At the r2SCAN molecular dynamics level, one impact of a neutral 15 eV Ar atom on chlorinated monoclinic HfO₂(-111) (2.3 terminal Cl nm⁻², 6.9 bridging Cl nm⁻²) (incident along the normal, aimed at a point 0.1 Å from the highest Hf atom, on a line that passes 0.10 Å from Hf at the top and 1.27 Å from O 1.5 Å below the top, slab at 0 K, depths below the host's highest atom, negative above it) (remark: one trajectory, not a mean) shows an instantaneous separation r between the projectile and its nearest neighbour at 1.3 fs of 3.72 angstrom, an instantaneous separation r between the projectile and its nearest neighbour at 8.9 fs of 3.20 angstrom, an instantaneous separation r between the projectile and its nearest neighbour at 16.6 fs of 2.74 angstrom, an instantaneous separation r between the projectile and its nearest neighbour at 24.3 fs of 2.40 angstrom, an instantaneous separation r between the projectile and its nearest neighbour at 34.3 fs of 2.19 angstrom and an instantaneous separation r between the projectile and its nearest neighbour at 44.2 fs of 1.84 angstrom.